First-principles data

the reaction Ti(C6H6)2(g) + 14 H2(g) + 2 SiH4(g) → TiSi2(s) + 12 CH4(g) was studied in r2SCAN+rVV10//rev-vdW-DF2 (remark: this method missed its lab check, putting depositions too far uphill), where its electronic reaction energy equals -16.35 eV, its reaction free energy with each gas at 1 bar (200 °C) equals -11.32 eV, its reaction free energy with each gas at 1 bar (300 °C) equals -10.83 eV and its reaction free energy with each gas at 1 bar (400 °C) equals -10.28 eV.
An O atom (bonded to 1 In, 1 Ga and 1 Zn; 3.28 Å from the defect) at an O vacancy (charge +2; the missing O was bonded to 1 In and 2 Ga; nearest metals Ga at 2.6 Å, In at 2.6 Å, Ga at 2.8 Å, Ga at 3.0 Å and Ga at 3.2 Å) in non-crystalline In–Ga–Zn oxide with [In]:[Ga]:[Zn] = 1:4:1 was studied in r2SCAN (remark: not checked against measurements; a learned potential made the glass; without the cell's charged background, about 0.2 eV higher per unit of positive charge; with the core hole its sign may differ), where its initial-state O 1s binding-energy shift (relative to its element's mean in the defect-free film) equals -0.36 eV and its initial-state O 1s binding-energy shift (relative to the same atom without the defect) equals 0.26 eV.
A substitutional platinum impurity at the titanium site (PtTi) in tetragonal strontium titanate [I4/mcm] (charge +1, spin 1/2, about C1 symmetry, nucleus: Pt with 6 O at 1.93 to 1.99 Å, part of the defect and with the most spin) was studied in PBEsol on HSE06 geometries (remark: transition-metal guests' couplings missed their lab check; some of the distortion may be the host's own; the orbital term is left out, and may be large), where its axial ¹⁹⁵Pt hyperfine coupling b (A∥ = a + 2b) equals -177 MHz.
An O atom (bonded to 2 Ga and 1 Zn; 1.87 Å from the defect) at interstitial H (charge -1; as a hydroxyl; nearest metals Ga at 2.4 Å, Zn at 2.5 Å, Zn at 2.6 Å, Zn at 2.6 Å and Ga at 2.7 Å) in amorphous Ga-Zn-O with Ga:Zn = 2:1 was studied in r2SCAN (remark: such values missed their lab check; a learned potential made the glass; metals trap two of the electrons; includes a lasting rearrangement of the glass), where its quadrupole coupling C_Q of ¹⁷O equals 5.14 MHz and its field-gradient asymmetry η equals 0.20.
Within DD-PBE0 on HSE06 geometries, a nitrogen antisite on the boron site (NB) in h-boron nitride (at the measured lattice, charge +1, spin 1/2, about D3h symmetry, nucleus: N with 3 N at 1.38 Å, part of the defect and with the most spin) is found to have an isotropic ¹⁴N hyperfine coupling a of 39.2 MHz, an axial ¹⁴N hyperfine coupling b (A∥ = a + 2b) of 32.9 MHz, a quadrupole coupling eQVzz/h of ¹⁴N of -5.87 MHz and a net spin on the atom (in its Voronoi cell) of 0.474 electrons.
Within RPBE on r2SCAN geometries, vacancy-mediated migration of zinc in iridium monosilicide [Pnma] (substitutional on the Si site, paired with a Si vacancy, b < a < c setting) (remark: not checked against measurements; activation energies built on it missed their lab check) is found to have a migration barrier (along [010]) of 0.94 eV, a upper bound on the migration barrier (in all three dimensions) of 1.66 eV and a top of the highest hop in which the guest moves (above the lowest guest-vacancy pair) of 0.48 eV.
B on Si's site next to interstitial Fe in diamond cubic Si [Fd-3m] (net spin 4 μB at charge +1 and 3 μB at charge 0) was studied in r2SCAN (remark: one charge would lose its carrier to a band; from an extrapolated curve; such barriers missed their lab check, and real ones can be far lower), where its classical capture barrier from the configuration-coordinate curves (hole capture at charge 0) equals 0.15 eV.
Within r2SCAN, cubic SrTiO₃ (Pm-3m) containing 2.1×10²¹ cm⁻³ substitutional W on Ti sites (12.5% site fraction) (periodically repeated neutral dopants, lattice constants fixed at the undoped r2SCAN values, no SOC) (remark: not checked against measurements) is found to have a band velocity relative to the undoped band's (corrected for the array's band folding, at the Fermi surface) of 1.03, a spectral weight kept by the unfolded band (at the Fermi surface) of 94 %, a share of the band on W (at the Fermi surface) of 21 % and a share of the band on the replaced atom before doping (at the Fermi surface) of 12 %.
Within PBEsol ΔSCF on r2SCAN+rVV10 geometries, a surface In atom (bonded to 5 O, and to F of the adsorbate; 1.0 Å below the adsorbate-free surface's top heavy atom; one of 4 alike) beside reacted NF3 (split into NO (with O from the slab, on O) and 3 × F (on In)) on clean bixbyite In₂O₃(111) surface (adsorbate coverage of 0.56 per nm²) (remark: its lab check passed, but had no case like this; other products may be lower) is found to have a core-level In 3d5/2 binding-energy shift (relative to the substrate's own line) of 0.32 eV.
Within optB88-vdW//rev-vdW-DF2, the reaction AlH(N(CH3)2)* → Al(N(CH3)2)* + H* on Al/Cu-terminated θ-CuAl2(101) (remark: this method puts whole depositions too far uphill) is found to have a reaction energy (each species adsorbed separately) of 0.05 eV.
hydrogen interstitial (H_i) in amorphous In-Mg oxide with In:Mg = 5:1 (S4 (145-atom structural model)) was studied in r2SCAN (remark: a learned potential made the glass; not checked against measurements; the RPA puts such levels lower in energy), where its transition level below conduction band (+1/-1, between each charge's most stable site, counting only the hydride at -1) equals -1.27 eV and its transition level below conduction band (+1/-1, between each charge's most stable site) equals -0.89 eV.
HBr on an AlN(0001) slab with OH on three out of four top Al atoms and H₂O on the others (molecularly adsorbed at 1.00 per nm²) was studied in r2SCAN+rVV10 (remark: the slab has an unscreened polarization field; the surface is metastable, as it has a lower form; at best metastable, as a reacted form is lower in r2SCAN+rVV10), where its shortest hydrogen bond (Br-H···O, from the adsorbate's H to the acceptor) equals 1.98 Å and its largest change in Br-H bond length on adsorption equals 0.018 Å.
(0001) cleavage through a layer of substitutional Co on Ru sites in ruthenium [P6₃/mmc] (Co coverage of the plane 15.79 atoms nm⁻² or 1 per primitive 1×1 cell, no net cell charge, cleavage through a 2.13 Å interlayer gap) was studied in RPBE on rescaled r2SCAN geometries (remark: not checked against measurements), where its change in the rigid work of separation per Co atom (from the pure crystal's) equals -0.29 eV, its peak traction (in rigid separation, estimated at r2SCAN's peak opening) equals 29.0 GPa and its relative change in the peak traction (from the pure crystal's, estimated at r2SCAN's peak opening) equals -15.1 %.
Within PBEsol on HSE06 geometries, an oxygen self-interstitial adjacent to a substitutional tungsten impurity at the hafnium site (Oᵢ–W_Hf) in monoclinic hafnium oxide (charge +1, spin 1/2, about C1 symmetry, nucleus: Hf with 7 O at 2.05 to 2.27 Å, 3.05 Å from the atom with the most spin) (remark: this charge is never the stable one; the isotropic part lacks core polarization) is found to have an isotropic ¹⁷⁷Hf hyperfine coupling a of -8.85 MHz and an axial ¹⁷⁷Hf hyperfine coupling b (A∥ = a + 2b) of -0.29 MHz.
A substitutional manganese impurity at the tin site (MnSn) in rutile tin dioxide (charge -1, spin 2, about C2h symmetry, nucleus: Mn with 6 O at 1.95 to 2.12 Å, part of the defect and with the most spin) was studied in r2SCAN on HSE06 geometries (remark: transition-metal guests' couplings missed their lab check; the orbital term is left out, and may be large), where its isotropic ⁵⁵Mn hyperfine coupling a equals -125 MHz and its axial ⁵⁵Mn hyperfine coupling b (A∥ = a + 2b) equals -30.2 MHz.
Fe migration by the vacancy mechanism in TaSi2 [P6222] (on Ta's site, paired with a vacancy of Ta) was studied in r2SCAN, where its Bader charge of Fe (at the transition state) equals 0.15 e, its magnetic moment of Fe (at the transition state) equals 1.89 μB, its relaxation volume (at the transition state) equals -2.1 Å³, its shortest Fe-Si distance (at the transition state) equals 2.42 Å and its shortest Fe-Ta distance (at the transition state) equals 3.10 Å.